DFT results

At the r²SCAN+rVV10 level, the reaction [CH3S]* + HfCl4 → Cl* + [CH3S]HfCl3 at a full inhibitor layer of methanethiol (bound by MeSH → CH3S* + ½ H2; 6.3 per nm²) on bare Ru(0001) (1.57 nm² cell) (remark: not checked against measurements; a higher saddle may lie on the way; from a constrained structure, not a true saddle) shows an ETS relative to the separated reactants of -0.60 eV and an Ea from the adsorbed state of 0.63 eV. At the PBEsol + transition-state theory with r²SCAN vibrations level, the Si surface vacancy on MnP-structured IrSi(010) with mixed Ir–Si termination (unreconstructed) (remark: the same calculation in r2SCAN missed its lab check on pure metals' adatoms; the perfect crystal would probably distort at 0 K; a lower path may exist; this ideal face wouldn't be stable in equilibrium; the crystal distorts easily, so it may depend on the cell; may not be converged with the cell's size) shows a common logarithm of the surface mass-transport product δD (cm³/s) for diffusion along [100] in stoichiometric material at 100 °C of -36.3, a common logarithm of the surface mass-transport product δD (cm³/s) for diffusion along [100] in stoichiometric material at 300 °C of -26.8 and a common logarithm of the surface mass-transport product δD (cm³/s) for diffusion along [100] in stoichiometric material at 400 °C of -24.1.